Zn3BN3 (space group P4/mmm) | HSE06 | volume: 10.4 Å³ per atom
Ti3Mo3PdAl (space group R3) | PBEsol | bulk modulus: 190 GPa
Al2NP (space group Pmc21), uniaxial strain ε = -4.5% along [010] | B3LYP | calculated smallest direct gap: 2.419 eV
AgGaI4 (space group I-4) | GW (G0W0 from r2SCAN) | calculated smallest direct gap: 4.262 eV
Nb4Li3 (space group P6/mmm) | MACE-MPA-0 (machine-learned potential) (remark: doubtful: the cell is unstable against strain in DFT) | shear modulus (Hill average): 29.11 GPa | Young's modulus (Hill average): 78.09 GPa | elastic constant C11: 120.2 GPa | elastic constant C12: 77.05 GPa | elastic constant C13: 47.94 GPa | elastic constant C33: 152.4 GPa
CsNa2Sb (space group R3m) | LDA (remark: doubtful: the gap is so narrow that the bands may be crossed or inverted) | calculated smallest direct gap: 0.178 eV
La4Ti3O12 (space group R-3), (0001) biaxial strain, ε = +0.75% | r2SCAN | lowest optical phonon at the zone centre (negative if imaginary): 87.62 cm⁻¹ | mean electronic relative permittivity: 5.495 | long-wavelength refractive index (mean over directions): 2.344 | birefringence (extraordinary less ordinary index): -0.161
W2CrFe (space group Fm-3m) | HSE06 | calculated band gap: 0.00 eV